Computed values

According to DD-PBE0 on HSE06 geometries, the point defect Br_O in monoclinic HfO₂ (charge 0, spin 1/2, on the O site with 3 Hf at a mean 2.08 Å, about C1 symmetry, nucleus: Hf with 6 O at 2.08 to 2.24 Å and 1 Br at 2.49 Å, with the most spin) has a Voronoi spin population of the atom of 0.354 electrons.

According to r²SCAN+rVV10, (Ge, Ti) co-doped monoclinic ZrO₂ (P21/c) with 3.12% Ge and 3.12% Ti on the cation sites (fully relaxed, single Zr₃₀GeTiO₆₄ SQS) has a d_mean(Ge), bond length of 1.927 Å and a d_mean(Ti), bond length of 1.988 Å.